Calculated properties

At the DFT-PBE level, rhombohedral KLiBi2O6 (R3m, #160) shows a DOS within ~0.2 eV of E_F of 1.074 states/eV per atom.

At the SCAN level, orthorhombic Li2Ga (Cmcm, #63) (+1% biaxial strain in the (010) plane) shows a DOS within ~0.2 eV of E_F of 0.227 states/eV per atom.

At the AM05+SOC level, trigonal CoNiSn2 (P-3m1, #164) shows a DOS within ~0.2 eV of E_F of 0.617 states/eV per atom and a ⟨v_F⟩ of 5.500 10⁵ m/s.

According to PBE+D3(BJ), cubic Ag2HgGe (F-43m, #216) (on the lattice of Ag2HgSn) has a DOS within ~0.2 eV of E_F of 0.437 states/eV per atom and a ⟨v_F⟩ of 8.700 10⁵ m/s.

According to PBE+D3(BJ), cubic AuSb2 (Fm-3m, #225) (remark: doubtful: the k-mesh, or the interpolation on it, may be too coarse) has a DOS within ~0.2 eV of E_F of 0.327 states/eV per atom and a ⟨v_F⟩ of 11.06 10⁵ m/s.

According to WC, tetragonal CoCu2 (I4/mmm, #139) (+1% biaxial strain in the (110) plane) has a DOS within ~0.2 eV of E_F of 0.803 states/eV per atom, a ⟨v_F⟩ of 3.585 10⁵ m/s, a spin polarization near the Fermi level of -60.24 % and a max. atomic spin moment m_s of 1.613 μ_B.

At the DFT (r2SCAN) level, orthorhombic Cu3Se2 (Cmm2, #35) shows a DOS within ~0.2 eV of E_F of 0.843 states/eV per atom.

According to DFT-PBE, cubic ReCoCuPb (F-43m, #216) (on the lattice of MnCoCuPb) has a DOS within ~0.2 eV of E_F of 0.719 states/eV per atom, a ⟨v_F⟩ of 2.852 10⁵ m/s, a spin polarization near the Fermi level of 8.91 % and a max. atomic spin moment m_s of 1.354 μ_B.

At the DFT-PBEsol level, hexagonal Hg2Ga (P-62m, #189) shows a DOS within ~0.2 eV of E_F of 0.361 states/eV per atom.

According to PW91, Pd2Ni2SiGe3 (Pm) (+2% biaxial strain in the (001) plane) has a DOS within ~0.2 eV of E_F of 0.326 states/eV per atom, an elastic strain energy of 5.593 meV/atom and an average in-plane stress (tensile positive) of 2.855 GPa.

According to DFT-PBEsol, PtPb (P63/mmc) has a DOS within ~0.2 eV of E_F of 0.487 states/eV per atom, a ⟨v_F⟩ of 7.935 10⁵ m/s, a Drude plasma energy ħω_p averaged over directions of 6.716 eV, a basal-plane Drude plasma energy ħω_p of 7.314 eV, an unscreened plasma frequency along c of 5.322 eV and a directionally averaged resistivity–mean free path product of 9.914 10⁻¹⁶ Ω m².

According to RPBE, tetragonal ScIrSi3 (I4mm, #107) has a DOS within ~0.2 eV of E_F of 0.310 states/eV per atom.

At the DFT (r2SCAN) level, a 2D form of NiSe (+1% biaxial strain in its plane) shows a DOS within ~0.2 eV of E_F of 1.135 states/eV per atom.

At the DFT (r2SCAN) level, SnSSe (P-3m1) (on the lattice of WSSe) shows a DOS within ~0.2 eV of E_F of 0.460 states/eV per atom.

According to DFT (LDA), tetragonal WMoAgAl5 (P4/mmm, #123) has a DOS within ~0.2 eV of E_F of 0.182 states/eV per atom, a G_Hill of 95.90 GPa, a modulus of elasticity (Hill average) of 240.0 GPa, an elastic constant C11 of 257.1 GPa, an elastic constant C12 of 164.9 GPa and an elastic constant C13 of 77.35 GPa.

According to DFT (LDA), RuIr5 (C2/m) (-3.6% uniaxial strain along [001], other dimensions held) has a DOS within ~0.2 eV of E_F of 0.781 states/eV per atom, an elastic strain energy of 47.71 meV/atom and a uniaxial stress (tension positive) of -32.35 GPa.